Simulation summary

formula	symmetry	case	functional	result	measured
aragonite CaCO3	-	-	DFT-r2SCAN	density 2.92 g/cm3; ΔE vs. competing phases 33 meV/atom; cohesive energy Ec 6.04 eV per atom	density 2.93 g/cm³ (aragonite, specific gravity); CaCO3 (R-3c): cohesive energy 5.916 eV per atom
Co13Pt3	R3m	-	DFT-r2SCAN	total magnetic moment per atom 1.6 μ_B/atom	-
Li5SbSe	P63/mmc	(0001) surface	DFT-r2SCAN	surface formation energy 0.3 J m-2	-
La13Gd3O23	P3m1	-	DFT-r2SCAN	density 6.85 g/cm3; ΔE vs. competing phases 32 meV/atom; cohesive energy Ec 6.89 eV per atom	-
Mn2Ir2Al	I4/mmm	-	r2SCAN, by a search for non-collinear orders	net magnetisation with non-collinear spins allowed 0.00 μB per formula unit	-
alpha-BeO	-	-	derived from r2SCAN and from AFQMC on cohesion (with the RPA's size correction)	cohesive energy density from auxiliary-field quantum Monte Carlo 0.905 eV/Å³	-
Cr2NiIn	P4mm	-	DFT-r2SCAN	volume per atom 15 Å^3/atom	-
ThWN3(100) surface	Pnma	-	DFT-r2SCAN	surface formation energy 1.6 J m-2	-
Cs4SiTe4	P-43n	-	DFT-r2SCAN	total magnetic moment per atom 0.0 μ_B/atom	-
MgNi3Pd4(100) surface	P4/mmm	-	DFT-PBEsol	surface formation energy 1.9 J m-2	-
ZnGeSiO5	P2/c	-	r2SCAN+rVV10	theoretical direct gap Eg^dir 4.16 eV	-
ThCr2Si2-type BaRh2As2	-	-	DFT-r2SCAN	modulus of rigidity (G) 42 GPa; tensile modulus 107 GPa	-
Al2V3SiO8	Amm2	-	r2SCAN+U	E_f -2.8 eV per atom	-
BaLaNiRuO6	R3	-	DFT-r2SCAN	theoretical band gap 1.4 eV	-
LiCa4La6V6O26	P-3	-	DFT-r2SCAN	E_f -3.2 eV per atom	-
Cd4TlAs3	R-3m	-	DFT-r2SCAN	density 6.98 g/cm3; ΔE vs. competing phases 5 meV/atom; cohesive energy Ec 2.03 eV per atom; density of states at the Fermi level 0.02 per eV per atom	-